| Formula | Space group | Case | Functional | Heat of solution of Y [eV] | Heat of solution of Y at saturation [eV] | Change of volume by one atom of Y [Å³] |
|---|---|---|---|---|---|---|
| AlB2-type tantalum diboride | - | Y as a dilute alloying solute | r2SCAN meta-GGA | -1.52 | 0.06 | 6.2 |
| TaVB3 | No. 63 | Y as a dilute alloying solute | r2SCAN meta-GGA | 0.00 | 1.58 | 6.7 |
| B19 MoIr | - | Y as a dilute alloying solute | r2SCAN meta-GGA | 0.95 | 2.48 | 8.7 |